Computed values

r²SCAN gives CoHf₃Ru₂ in P4/mmm a Co-site Vzz of 0.33 ×10²¹ V/m², a (Vxx − Vyy)/Vzz at the Co site of 0.00, a magnitude of the Co quadrupole coupling constant of 3.34 MHz, a highest NQR transition frequency for Co of 0.715 MHz, a Ru-site Vzz of 0.75 ×10²¹ V/m² and a (Vxx − Vyy)/Vzz at the Ru site of 0.00.
r2SCAN+U gives CsF₆FeIn in C2 an In-site Vzz of 3.14 ×10²¹ V/m², a (Vxx − Vyy)/Vzz at the In site of 0.08, a magnitude of the In quadrupole coupling constant of 58.7 MHz and a highest NQR transition frequency for In of 9.78 MHz.
r2SCAN+rVV10 gives BaO₁₀ in P4/mmm a Ba-site Vzz of 21.8 ×10²¹ V/m², a (Vxx − Vyy)/Vzz at the Ba site of 0.00, a magnitude of the Ba quadrupole coupling constant of 124 MHz and a highest NQR transition frequency for Ba of 62.1 MHz.
r2SCAN+rVV10 gives TlAtBr2 in R-3m a Tl-site Vzz of 1.76 ×10²¹ V/m², a (Vxx − Vyy)/Vzz at the Tl site of 0.00, an At-site Vzz of 403 ×10²¹ V/m², a (Vxx − Vyy)/Vzz at the At site of 0.00, a Br-site Vzz of 37.7 ×10²¹ V/m² and a (Vxx − Vyy)/Vzz at the Br site of 0.00.